## NbCoCuAl in F-43m
r2SCAN meta-GGA results
average QTAIM atomic volume of Nb: 13.9 Å3
average QTAIM atomic volume of Co: 17.0 Å3
average QTAIM atomic volume of Cu: 14.8 Å3
average QTAIM atomic volume of Al: 8.0 Å3

## Cr2FePd8 in C2/m
r2SCAN meta-GGA results
plasma frequency: 2.40 eV
Fermi velocity vF (rms): 2.05 ×10⁵ m/s
bulk resistivity × electron mean free path: 20.1 ×10⁻¹⁶ Ω m²
lowest plasma frequency ωp: 2.24 eV
ħω_p (max): 2.65 eV
best-axis ρλ: 18.2 ×10⁻¹⁶ Ω m²